{"compound": "Ti₈Rh₇Al₁₅", "space_group": "Imm2, no. 44", "method": "PBEsol+DMFT at 600 K with a fixed double counting, paramagnetic", "paramagnetic DMFT band gap [eV]": 0.0, "DMFT mass renormalization": 1.17, "γ_DMFT per f.u. [mJ/(mol K²)]": 53.2, "largest DMFT instantaneous on-site magnetic moment (z component) [μB]": 1.68, "maximum persistent local moment μ_loc (one Cartesian component, paramagnetic DMFT) [μB]": 0.20}
{"compound": "Zr₂AuBe₂", "space_group": "P4/mbm, no. 127", "method": "the RPA on formation and cohesion (on r²SCAN's orbitals)", "remark": "from hcp Zr", "formation energy in the random phase approximation [eV atom⁻¹]": -0.42}